Computed values

Task: estimate the PBE0@PBE result for GaAl2P3 in C222 (-3% biaxial strain in the (010) plane).
Answer: calculated smallest direct gap 2.635 eV

Q: What does PBEsol give for ordered Na₀.₅Li₀.₅Cl₀.₅I₀.₅ in P4/mmm?
A: The mean atomic volume is 24.7 Å³ per atom.

Q: What does r2SCAN give for MnSr₄O₆ in R-3c?
A: The highest spin magnetic moment among all atomic sites is 2.910 μ_B.

Q: What does PBE give for ordered NbAs₀.₂₅P₀.₇₅ in Pmm2 (remark: doubtful: it includes the strain energy of another functional's geometry)?
A: The ΔHf is -0.93 eV atom⁻¹.